With harmonic transition-state theory on optB88-vdW//rev-vdW-DF2, we obtain for the reaction MoCp2* → Mo(cyclo[CCHCHCHCH])(Cp)* + H* on Si-terminated Mo3Si(110) (remark: the same calculation in rev-vdW-DF2 missed its lab check on barriers; an adsorbate's ring lies on the surface, and has nearly left its metal) a log10(k<sub>1</sub>/s⁻¹), forward step, T = 200 °C of 10.5, a log10(k<sub>1</sub>/s⁻¹), forward step, T = 300 °C of 11.1 and a log10(k<sub>1</sub>/s⁻¹), forward step, T = 400 °C of 11.5.
Calculations on a layer of atomic H on the Si/Ti-terminated Ti5Si3(0001) surface (10.4 H atoms/nm²) with RPBE on rescaled rev-vdW-DF2 geometries (remark: the same calculation in rev-vdW-DF2 missed its lab check on pure metals) yield a mean adsorption energy per H atom relative to gaseous ½ H<sub>2</sub>, negative if exothermic of -0.22 eV.
With HSE06 ΔSCF on r²SCAN+rVV10 geometries, we obtain for a surface Hf atom (bonded to 4 O and 2 H, and to Si of the adsorbate; 0.8 Å below the adsorbate-free surface's top heavy atom) beside intact adsorbed SiH4 on pristine (001) facet of m-HfO<sub>2</sub> (surface concentration Γ = 0.95 nm⁻²) (remark: its lab check passed, but had no case like this; the surface is metastable, as it has a lower form; at best metastable, as a reacted form is lower; a bond of the surface opens; less sure for a transition metal in a compound) a Hf 4f7/2 BE shift from the substrate signal of -0.10 eV.
With r²SCAN on HSE06 geometries, we obtain for the Si<sub>Zr</sub>–Ti<sub>Zr</sub> complex in monoclinic zirconium oxide (P2<sub>1</sub>/c) (charge +1, spin 1/2, about C1 symmetry, nucleus: Zr with 7 O at 2.02 to 2.46 Å, 2.12 Å from the atom with the most spin) (remark: a lower, rearranged state exists; the isotropic part lacks core polarization; in a test radical the isotropic part was over 25% off the all-electron value) an axial hyperfine parameter b of ⁹¹Zr (defined by A∥ = a + 2b) of 0.68 MHz.
With PBE0-D3(BJ)/SMD//B3LYP-D4, we obtain for the aqueous oxidation of the Si-Sb bond of SiH2(OH)-SbH2 (a cluster model of antimony-doped silicon) by peracetic acid (1 M etchant, +3 explicit H2O, multi-step oxidation) (remark: this method missed its lab check; in ωB97M-V/SMD it lies below a neighboring minimum, so is no barrier from that side) a Gibbs free energy of the first transition state (Si-O bond formation and H transfer) relative to the separated reactants at 25 °C of 70.7 kJ/mol.
Calculations on silicon carbide (F-43m) (under [100] uniaxial compressive stress) with r2SCAN yield an E (small strain) of 350 GPa.
With DD-PBE0 + transition-state theory with r²SCAN prefactors, we obtain for an O vacancy in amorphous In-Ga-Zn oxide (In:Ga:Zn = 1:1:2) (mean over sites) (remark: a learned potential made the glass; not checked against measurements; leaves out hops that are too fast for the theory, which lowers the mean) a log10 of the vacancy jump rate in Hz at 400 °C, lowest-barrier jump, charge state +2 of 7.9.
Calculations on Os on Zn's site in wurtzite ZnO (P63mc) (net spin 2 μB at charge +2 and 3 μB at charge +1, in a metastable form at charge +2) with r2SCAN (remark: a lower electronic state was found; the spin is unsure; from an extrapolated curve; such barriers missed their lab check, and real ones can be far lower) yield a height of the crossing point above the initial-state minimum in the configuration coordinate diagram, electron capture at q = +2 of 0.27 eV, an electron capture barrier from Marcus theory (initial charge state +2) of 0.26 eV and a Marcus hole-capture barrier, q = +1 of 0.01 eV.
Calculations on an O atom (bonded to 3 In and 1 Ga; 2.88 Å from the defect) at interstitial H (charge +1; as a hydroxyl; nearest metals Ga at 2.4 Å, In at 2.5 Å, Ga at 2.5 Å, Ga at 2.8 Å and Ga at 3.0 Å) in non-crystalline In–Ga–Zn oxide with [In]:[Ga]:[Zn] = 2:3:1 with LAK on r²SCAN geometries (remark: such values missed their lab check; a learned potential made the glass; includes a lasting rearrangement of the glass) yield a C_Q(¹⁷O) of -2.96 MHz.
With binary-encounter-Bethe (BEB) theory on G0W0 levels//ωB97X-D3(BJ), we obtain for gaseous Zr(NHtBu)(OMe)3 (name: (tert-butylamido)trimethoxozirconium) (remark: not checked against measurements) a ⟨σ<sub>ion</sub> v⟩ for Maxwellian electrons at kT_e = 2 eV of 9e-16 m³/s, a ⟨σ<sub>ion</sub> v⟩ for Maxwellian electrons at kT_e = 3 eV of 7e-15 m³/s, a ⟨σ<sub>ion</sub> v⟩ for Maxwellian electrons at kT_e = 5 eV of 4.5e-14 m³/s and a ⟨σ<sub>ion</sub> v⟩ for Maxwellian electrons at kT_e = 10 eV of 2.3e-13 m³/s.
With optB86b-vdW on r²SCAN geometries, we obtain for a Pd<sub>Al</sub> center in platinum dialuminide (Fm-3m) (remark: not checked against measurements) a solution energy of Pd relative to bulk Pd and bulk Al of 1.00 eV.
With rev-vdW-DF2, we obtain for the surface reaction C<sub>2</sub>H<sub>5</sub>_ads → CH<sub>3</sub>CH_ads + H_ads on HfN(100), Hf/N termination (remark: not checked against measurements) a ΔE of reaction with adsorbates at infinite separation of 0.85 eV.